formula, symmetry, system, method, remark, result
Pt2SSe3, -, "neutral platinum-site vacancy (next to 2 S and 4 Se) in a sheet, 24-atom host supercell, chemical potentials taken from the elemental phases", MS2, doubtful: it includes the strain energy of another functional's geometry, formation energy 3.5 eV
Rb2MnCl4, "I4/mmm, #139", "iodine substituting for chlorine (next to 1 Mn), 1/16 substitution", HSE06, -, substitution energy 0.9 eV
BiIn3Te6, -, "neutral indium-site vacancy (5-fold site) in a sheet, 40 atoms per supercell", HSE06, -, theoretical gap between filled and empty levels 0.000 eV
Ag3BiTe4, "Pmn21, #31", -, HSE06, doubtful: it includes the strain energy of another functional's geometry, formation energy -0.1 eV/atom
CuO, "P42/mmc, #131", "silver substituting for copper, 1/16 substitution", BLYP, doubtful: it includes the strain energy of another functional's geometry, substitution energy 1.0 eV
TbIr2B2, Fddd, "(100) surface, 8.7 Å film", PBEsol, -, mean distance to the nearest neighbour 2.193 Å; distance between the film's outermost nuclei 7.064 Å; shortest distance between two atoms 1.980 Å
tetragonal BiOCl, P4/nmm, "neutral Cl vacancy, 24-atom cell, from the pure elements", r²SCAN+D3(BJ), -, formation energy 3.8 eV
Cs5AuP2, "R-3m, #166", -, HSE06, -, theoretical band gap 1.4 eV
Ag2ZnSiTe4, "I-4, #82", "bismuth substituting for silicon, 1/5 substitution", LDA, doubtful, net spin moment of the cell 0.000 μB; largest spin moment on one atom 0.000 μB
In2TeSe, "P63mc, #186", -, LDA, doubtful: it includes the strain energy of another functional's geometry, formation energy -0.3 eV/atom
AgCu5, "Cmmm, #65", -, LDA, -, density of states within about 0.2 eV of the Fermi level 0.292 states/eV per atom
La3PSe2 (0 1 0), "C2/m, #12", 12.7 Å thick film, HSE06, -, theoretical band gap 0.0 eV
TaRh2, Cmmm, "(010) surface, 11.9 Å film", optB88-vdW, -, surface energy 2.9 J/m2
Nb2WSe2S4, "Cm, #8", -, HSE06+D3(BJ), doubtful: it includes the strain energy of another functional's geometry, formation energy -0.9 eV/atom
LaPdCuSn2 (1 0 0), "P4/nmm, #129", 4.5 Å thick film, HISS, -, theoretical band gap 0.0 eV
La2FeCoO6, R-3, "(11-20) surface, 8.2 Å film", HSE06, -, net magnetic moment 0.6 μB/atom
TiCoAl2, "R3m, #160", -, EAM (force field), doubtful: it relaxed to a cell whose proportions differ from the given one's by over 8%, volume 16 Å³/atom
GaAl4B3N8, "Cm, #8", "neutral aluminum-site vacancy (site 4 of 4), 32 atoms per supercell", PBEsol+D3(BJ), "doubtful: the moment doesn't fit the electron count, so bands are partly filled on this k-mesh", net spin moment of the cell 1.933 μB; largest spin moment on one atom 0.725 μB
Pt4PdAu, "P4/mmm, #123", -, r2SCAN, -, volume 16 Å³/atom
RhBr3, -, "tellurium substituting for bromine in a sheet, 1/24 substitution", HSE06, doubtful, electron affinity 5.2 eV
K2H2AlOF5, "Cmcm, #63", "lead substituting for aluminum, 1/4 substitution", PBEsol, -, net spin moment of the cell 1 μB; largest spin moment on one atom 0.209 μB
MnPd5, "C2/m, #12", -, PBEsol, not the ground state, bulk modulus 186 GPa
Ca2Rh3Ni, "R-3m, #166", "cobalt substituting for nickel, 1/4 substitution", AM05, -, density of states within about 0.4 eV of the Fermi level 1.037 states/eV per atom; spin polarisation near the Fermi level -9.68 %; net spin moment of the cell 1.268 μB; largest spin moment on one atom 1.120 μB
MgPt2In, "P4/mmm, #123", "zinc substituting for indium, 1/8 substitution", PBEsol, -, density of states within about 0.4 eV of the Fermi level 0.258 states/eV per atom
Sr2B2S5, "P1, #1", "barium substituting for strontium (8-fold site), 1/8 substitution", r2SCAN, -, substitution energy 0.0 eV
MgZn4Se4Te (0 1 0), "Imm2, #44", 6.1 Å thick film, r²SCAN+D3(BJ)-ATM, -, ionization energy 5.5 eV
Ba2RuAlO6, R-3m, "neutral Al vacancy (site 1 of 2), 40-atom cell, from the pure elements", r²SCAN+D3(BJ), not the ground state; doubtful: it includes the strain energy of another functional's geometry, formation energy 9.1 eV
Fe2Pt9Zn, "P4/mmm, #123", "neutral platinum-site vacancy (site 1 of 4), 48-atom host supercell, chemical potentials taken from the elemental phases", r2SCAN, -, formation energy 1.4 eV
Li2MgZrSe3S, "Pm, #6", -, HSE06, doubtful: it includes the strain energy of another functional's geometry, formation energy -1.5 eV/atom
Li3NpO4, "Fmmm, #69", "magnesium substituting for lithium (site 1 of 3), 1/12 substitution", PBEsol, -, net spin moment of the cell 9 μB; largest spin moment on one atom 1.915 μB
PtNb2S4Se2, C2/m, "neutral Pt-on-S antisite (next to 3 Nb), 27-atom cell, from the pure elements", r²SCAN+rVV10, -, formation energy 2.0 eV
NbNi2Al3 (1 1 0), "P4/mmm, #123", 4.0 Å thick film, HSE06, -, theoretical band gap 0.0 eV